Simulation summary

1. TiB2 (P6/mmm), (10-10) surface, AlB2-type structure, 15.7 Å slab, with a stepped cut in a cell of 3.02 × 6.45 Å, for the B atom 1.56 Å below the outermost atom: r2SCAN meta-GGA (remark: r2SCAN probably overstates the clean faces' magnetism) Bader charge -0.62 e, shortest B-B distance 1.716 Å
2. IrSi (Pnma, #62), (0 0 1) slab, MnP-type structure, axes b < a < c, 18.8 Å slab, with a stepped cut in a cell of 5.54 × 6.50 Å, for the Si atom 2.20 Å below the outermost atom: r2SCAN meta-GGA (remark: r2SCAN probably overstates the clean faces' magnetism) Bader charge 1.54 e, shortest Si-Ir distance 2.355 Å
3. AlAs (F-43m), (111) surface, 19.7 Å slab, with a stepped cut in a cell of 8.03 × 8.03 Å at 60°, on one of the slab's two faces, for the As atom 0.95 Å below the outermost atom: r2SCAN meta-GGA (remark: may depend on the slab's thickness) Bader charge -1.95 e, shortest As-Al distance 2.41 Å